Calculated properties

[GGA-PBE] monoclinic Tl2TeO3 in C2/m, #12: energy of formation = -0.74 eV per atom
[r²SCAN] Li2SrTa2S7 in I4/mmm (remark: doubtful: it includes the strain energy of another functional's geometry): energy of formation = -1.33 eV per atom